Computed values

gaseous As(OMe)3 was studied in PBE0-D3(BJ), where its molecular dipole equals 1.46 D, its E$_{HOMO}$ equals -7.52 eV, its computed E$_{gap}$ (HOMO-LUMO) equals 7.32 eV, its ZPE equals 331.8 kJ mol⁻¹, its molar entropy under standard conditions of pressure, 298 K equals 431 J/(mol K) and its harmonic frequency of the strongest IR band equals 1089 cm-1. gaseous AuMe(NH3) (name: ammine(methyl)gold) was studied in ωB97M-V without VV10//ωB97X-D3(BJ), where its μ$_{tot}$ equals 5.86 D. gaseous Sn(C6H12NS2)2(C4H9)2 (C6H12NS2 has SMILES CCCCN(C)C(=S)[S-], C4H9 has SMILES [CH2-]CCC) (from the crystal with space group C2/c, 2 formula units per primitive cell) was studied in rev-vdW-DF2, where its total dipole moment μ$_{tot}$ equals 2.70 D, its lowest harmonic frequency equals 16 cm-1, its average Sn-S bond distance equals 2.577 Å and its average Sn-C bond distance equals 2.183 Å. gaseous AlH2(SMe) was studied in PBE0-D3(BJ), where its molecular dipole equals 1.44 D, its E$_{HOMO}$ equals -7.23 eV, its computed E$_{gap}$ (HOMO-LUMO) equals 5.90 eV, its ZPE equals 138.0 kJ mol⁻¹, its molar entropy under standard conditions of pressure, 298 K equals 308 J/(mol K) and its harmonic frequency of the strongest IR band equals 755 cm-1. Within PBE0-D3(BJ), gaseous SiI3 is found to have a molecular dipole of 0.14 D, an E$_{HOMO}$ of -6.54 eV, a computed E$_{gap}$ (HOMO-LUMO) of 2.72 eV, a ZPE of 7.8 kJ mol⁻¹, a molar entropy under standard conditions of pressure, 298 K of 375 J/(mol K) and a harmonic frequency of the strongest IR band of 397 cm-1. Within ωB97X-D3(BJ), gaseous Rh(CH3O)(acac)2 (acac: acetylacetonate) is found to have a μ$_{tot}$ of 1.05 D. Within scalar-relativistic r²SCAN, a two-atom system of uncharged Ar and Au in free space (lowest state found, positive when the dipole vector (− to +) points toward Au) is found to have a μ(R = 1.3 Å) of -1.44 D, a μ(R = 1.4 Å) of -1.83 D, a μ(R = 1.5 Å) of -2.16 D, a μ(R = 1.6 Å) of -2.41 D, a μ(R = 1.8 Å) of -2.66 D and a μ(R = 2 Å) of -2.62 D. Within scalar-relativistic r²SCAN, a two-atom system of uncharged S and Ba in free space (lowest state found, positive when the dipole vector (− to +) points toward Ba) is found to have a μ(R = 2 Å) of 5.44 D and a μ(R = 2.2 Å) of 7.71 D. gaseous BOCl (name: chlorooxoboron) was studied in ωB97M-V without VV10//ωB97X-D3(BJ), where its μ$_{tot}$ equals 2.81 D. gaseous SeBr4 (name: selenium tetrabromide) was studied in ωB97M-V without VV10//ωB97X-D3(BJ), where its μ$_{tot}$ equals 1.11 D. Within PBE0-D3(BJ), gaseous Bi(SMe)3 is found to have a molecular dipole of 1.74 D, an E$_{HOMO}$ of -6.61 eV, a computed E$_{gap}$ (HOMO-LUMO) of 5.16 eV, a ZPE of 306.1 kJ mol⁻¹, a molar entropy under standard conditions of pressure, 298 K of 488 J/(mol K) and a harmonic frequency of the strongest IR band of 3054 cm-1. Within PBE0-D3(BJ), gaseous [BMe2(NEtMe)]2 is found to have a molecular dipole of 0.64 D, an E$_{HOMO}$ of -7.13 eV, a computed E$_{gap}$ (HOMO-LUMO) of 6.89 eV, a ZPE of 1016.0 kJ mol⁻¹, a molar entropy under standard conditions of pressure, 298 K of 530 J/(mol K) and a harmonic frequency of the strongest IR band of 1037 cm-1. Within scalar-relativistic r²SCAN, an isolated pair of neutral Zn and Cs atoms (lowest electronic state found, positive if the Cs end is positive) is found to have a μ(R = 0.3 Å) of -0.47 D, a μ(R = 0.35 Å) of -0.14 D, a μ(R = 0.4 Å) of -0.24 D, a μ(R = 0.45 Å) of -0.13 D, a μ(R = 0.5 Å) of -1.25 D and a μ(R = 0.6 Å) of 0.16 D. a two-atom system of uncharged He and O in free space (lowest state found, positive when the dipole vector (− to +) points toward O) was studied in scalar-relativistic r²SCAN, where its μ(R = 0.6 Å) equals -2.29 D, its μ(R = 0.7 Å) equals -2.32 D, its μ(R = 0.8 Å) equals -2.24 D, its μ(R = 0.9 Å) equals -2.09 D, its μ(R = 1 Å) equals -1.89 D and its μ(R = 1.1 Å) equals -1.68 D. a two-atom system of uncharged Al and Cr in free space (lowest state found, positive when the dipole vector (− to +) points toward Cr) was studied in scalar-relativistic r²SCAN, where its μ(R = 0.45 Å) equals 4.81 D, its μ(R = 0.5 Å) equals 4.17 D, its μ(R = 0.6 Å) equals 2.75 D, its μ(R = 0.7 Å) equals 1.50 D, its μ(R = 0.8 Å) equals 1.09 D and its μ(R = 0.9 Å) equals 1.88 D. gaseous Nb(vinyl)F4 (name: tetrafluoro(vinyl)niobium) was studied in ωB97M-V without VV10//ωB97X-D3(BJ), where its μ$_{tot}$ equals 2.07 D.